crystal & case & method & remark & ETS − EIS, with the reactants adsorbed separately as the initial state [eV] \\
\hline
reaction Mo(CH2CHCH2)Cp(CO)2* + O* → MoCp(CO)2* + CH2CH(CH2)O* on Mo(110) & - & optB88-vdW//rev-vdW-DF2 & the same calculation in rev-vdW-DF2 missed its lab check; only an estimate, as no saddle converged & 1.39 \\
reaction Ru(cod)* + O* → Ru* + cyclo[CH(O)CH2CH2CHCHCH2CH2CH]* on Ru(0001) & cod: 1,5-cyclooctadiene & r2SCAN+rVV10//rev-vdW-DF2 & the same calculation in rev-vdW-DF2 missed its lab check; the saddle is only one stage's, and another may be higher; the barrier may be too low, as DFT didn't follow the whole path; DFT didn't follow the whole path & 2.71 \\
the reaction H2O2* + Cl* → OOH* + HCl* on Rh(111) & - & RPBE//rev-vdW-DF2 & only an estimate, as no saddle converged & 1.19 \\